A W-on-Mo substitution (W_Mo) in MoRh4 (C2/m) (1/6 substitution) was studied in r2SCAN, where its a equals 8.547 Å, its lattice constant b equals 3.838 Å, its length of lattice vector c equals 6.044 Å, its mean dopant–neighbour distance over the 12 closest atoms equals 2.697 Å and its relative change in volume per atom equals 0.059 %.
A Ge-on-In substitution (Ge_In) in Mg2AgInTe4 (I-42m) (1/4 substitution) was studied in r2SCAN, where its a equals 6.519 Å, its length of lattice vector c equals 12.73 Å, its mean dopant–neighbour distance over the 4 closest atoms equals 2.760 Å and its relative change in volume per atom equals -0.461 %.